Calculated properties

| compound | method | remark | base-10 logarithm of the per-site forward rate constant in s⁻¹ at 200 °C and unit coverages | base-10 logarithm of the per-site forward rate constant in s⁻¹ at 300 °C and unit coverages | base-10 logarithm of the per-site forward rate constant in s⁻¹ at 400 °C and unit coverages | log10 of the site-normalized backward rate constant in s⁻¹ at unit coverages, 300 °C |
|---|---|---|---|---|---|---|
| elementary step CH3CHC(O)CHCCHC* + O* → CH2CHC(O)CHCCHC* + OH* on Ru(0001) | harmonic transition-state theory on optB88-vdW//rev-vdW-DF2 | the same calculation in rev-vdW-DF2 missed its lab check on barriers | -1.0 | 1.4 | 3.2 | 3.7 |